At the PET-MAD-S 1.6 (machine-learned potential) level, In<sub>4</sub>Sb<sub>2</sub>STe<sub>8</sub> in C2/m (remark: doubtful: it includes the strain energy of another functional's geometry) shows an enthalpy of formation of -0.35 eV/atom.
At the DFT (PBEsol) level, AlRuBi<sub>2</sub>O<sub>6</sub> in P4/mmm shows a net magnetic moment μ of 0.08 μB/atom.